First-principles data

compound	system	method	remark	result
amorphous SiBCN (hydrogen content 8 at.%, cell composition Si₂₈B₂₄N₅₄C₈H₁₀)	reaction Si-C + CH3OH → Si-OCH3 + H-C of one molecule with one Si-C bond, at one 1.81 Å bond picked as typical, with the attacked Si bonded to 2 N and 2 C, and the leaving C to 2 B and 2 Si at angles of 81°, 104° and 132° to the bond, with the molecule beside it, before it reacts	r²SCAN+rVV10	the glass is a bond-switching model	Bader charge of the attacked Si 2.94 e; Bader charge of the leaving C -2.72 e; Bader charge of the molecule's O -1.20 e; Bader charge of the transferred H 0.63 e
SiOₓ (amorphous, x = 1.75, cell formula Si₄₀O₇₀)	reaction Si-Si + HBr → Si-Br + H-Si of one molecule with one Si-Si bond, at one 2.3 Å bond picked for a low product, with the attacked Si bonded to 3 O and 1 Si, and the leaving Si to 3 O and 1 Si at angles of 110°, 110° and 111° to the bond, with the molecule beside it, before it reacts	r²SCAN+rVV10	the glass is a bond-switching model	Bader charge of the attacked Si 2.60 e; Bader charge of the leaving Si 2.46 e; Bader charge of the molecule's Br -0.11 e; Bader charge of the transferred H 0.16 e